[PET-OMat-S (machine-learned potential)] ordered Ta2.75Nb0.25Cr in No. 221, uniaxial strain ε = +2% along [111]: strain energy = 1.513 meV per atom, axial stress under uniaxial loading (tensile positive) = 1.466 GPa
[PET-OMAD-S (machine-learned potential)] In4SbSe3 in No. 139, biaxially strained by -1% in the (001) plane: strain energy = 1.881 meV per atom, ⟨σ∥⟩ (tension positive) = -1.230 GPa
[MACE-MPA-0 (machine-learned potential)] Ti3MoN4 in No. 166, biaxially strained by +3% in the (0001) plane: strain energy = 17.95 meV per atom, ⟨σ∥⟩ (tension positive) = 9.703 GPa
[PBEsol] ordered In0.5Al0.5As in No. 156, -3% (11-20) biaxial strain, out-of-plane dimension fixed: strain energy = 22.95 meV per atom, ⟨σ∥⟩ (tension positive) = -5.064 GPa
[LDA] LiN3 in No. 166, +3.38% [0001]/[1-100] shear strain: strain energy = -0.967 meV per atom, stress in shear = -0.837 GPa
[PET-OMat-S (machine-learned potential)] FeCo8 in No. 139, uniaxial strain ε = +0.8% along [100]: strain energy = 0.482 meV per atom, axial stress under uniaxial loading (tensile positive) = 1.731 GPa
[CHGNet 0.3.0 (machine-learned potential)] ZrSiTe, two-dimensional (2D) nanosheet, εxx = +3%, other strain components zero, x ∥ shortest lattice vector: strain energy = 7.638 meV per atom, in-plane uniaxial stress (+ tensile, − compressive) = 3.324 N/m
[MACE-MPA-0 (machine-learned potential)] Zr2MnCu in Immm, +3% biaxial strain in the (001) plane: strain energy = 15.31 meV per atom, ⟨σ∥⟩ (tension positive) = 4.545 GPa
[CHGNet 0.3.0 (machine-learned potential)] Ni2In3 in P-3m1, +2.4% uniaxial strain along [0001]: strain energy = 2.529 meV per atom, axial stress under uniaxial loading (tensile positive) = 1.694 GPa
[EAM (force field)] R-phase NiTi in No. 147, uniaxial strain ε = +0.5% along [0001] (remark: doubtful): strain energy = 0.244 meV per atom, axial stress under uniaxial loading (tensile positive) = 1.096 GPa
[PET-MAD-S 1.6 (machine-learned potential)] K2TaBr6 in No. 225, biaxially strained by +1.5% in the (001) plane: strain energy = 0.710 meV per atom, ⟨σ∥⟩ (tension positive) = 0.236 GPa
[SevenNet-0 (machine-learned potential)] BiOI, sheet, +0.75% biaxial strain in its plane: strain energy = 0.925 meV per atom, average in-plane stress (tensile positive) = 0.721 N/m
[SevenNet-0 (machine-learned potential)] TiCoPtAl in No. 51, uniaxial strain ε = -0.75% along [010]: strain energy = 0.229 meV per atom, axial stress under uniaxial loading (tensile positive) = -0.690 GPa
[SevenNet-0 (machine-learned potential)] TaNi7 in No. 225, uniaxial strain ε = -3% along [110]: strain energy = 6.623 meV per atom, axial stress under uniaxial loading (tensile positive) = -6.618 GPa
[r2SCAN] Ag3Cd2AsO6 in No. 12, +2.4% [010]/[100] shear strain: strain energy = 0.999 meV per atom, stress in shear = 0.949 GPa
[PBEsol] antifluorite Mg2Ge in Fm-3m, -1% biaxial strain in the (111) plane: strain energy = 1.831 meV per atom, ⟨σ∥⟩ (tension positive) = -1.315 GPa
[rVV10] C8H10N2O6 in P1, -2.4% uniaxial strain along [100] (remark: doubtful: the cell isn't fully relaxed): strain energy = 0.164 meV per atom, axial stress under uniaxial loading (tensile positive) = -0.433 GPa
[rev-vdW-DF2] In2B4PSb5 in No. 156, biaxially strained by +0.75% in the (0001) plane (remark: doubtful): strain energy = 1.042 meV per atom
[PBEsol] Mg2ZnAs2 in No. 72, uniaxial strain ε = -1.5% along [001]: strain energy = 0.704 meV per atom, axial stress under uniaxial loading (tensile positive) = -0.775 GPa
[MACE-MPA-0 (machine-learned potential)] KNaTl2Cl8 in I-4, -1% uniaxial strain along [100]: strain energy = 0.129 meV per atom, axial stress under uniaxial loading (tensile positive) = -0.131 GPa
[PET-MAD-S 1.6 (machine-learned potential)] V5MnSi2 in P-4m2, +1.5% uniaxial strain along [001]: strain energy = 2.285 meV per atom, axial stress under uniaxial loading (tensile positive) = 4.064 GPa
[PBEsol] Pb3SnSe3Te in No. 38, biaxially strained by -3% in the (001) plane: strain energy = 17.62 meV per atom, ⟨σ∥⟩ (tension positive) = -3.241 GPa
[rigid-ion Morse (force field)] Sc2O3 in Pbca, +3.6% biaxial strain in the (100) plane, other dimensions held: strain energy = 38.34 meV per atom, ⟨σ∥⟩ (tension positive) = 13.22 GPa
[r2SCAN] ordered SrRhGe0.5Si0.5 in No. 99, biaxially strained by -1% in the (001) plane (remark: doubtful): strain energy = 2.180 meV per atom
[PBEsol] Ca2MoO5 in No. 5, -2.25% (001) biaxial strain, out-of-plane dimension fixed: strain energy = 8.960 meV per atom, ⟨σ∥⟩ (tension positive) = -4.013 GPa
[PET-MAD-S 1.6 (machine-learned potential)] BaCu2InSe3S in Cm, -3% uniaxial strain along [010]: strain energy = 3.962 meV per atom, axial stress under uniaxial loading (tensile positive) = -1.666 GPa
[PBEsol] rock-salt ZnO in Fm-3m, -1.5% uniaxial strain along [001]: strain energy = 1.182 meV per atom, axial stress under uniaxial loading (tensile positive) = -2.318 GPa
[PBEsol] RaAs2O6 in P-31m, +2.4% uniaxial strain along [1-100]: strain energy = 4.156 meV per atom, axial stress under uniaxial loading (tensile positive) = 4.113 GPa
[r2SCAN] ordered In0.6Al0.4As0.4Sb0.6 in No. 8, biaxially strained by -2% in the (001) plane: strain energy = 7.199 meV per atom, ⟨σ∥⟩ (tension positive) = -1.946 GPa
[r2SCAN] Mg2GeO4 in No. 122, biaxially strained by -3% in the (001) plane: strain energy = 8.278 meV per atom, ⟨σ∥⟩ (tension positive) = -3.177 GPa
[r2SCAN] ordered Sr0.5Ca0.5Mg2Al2N4 in No. 1, biaxially strained by +2.25% in the (001) plane: strain energy = 10.17 meV per atom, ⟨σ∥⟩ (tension positive) = 5.953 GPa
[r2SCAN] BaCu2O2 in No. 141, uniaxial strain ε = +1% along [001]: strain energy = 0.470 meV per atom, axial stress under uniaxial loading (tensile positive) = 0.935 GPa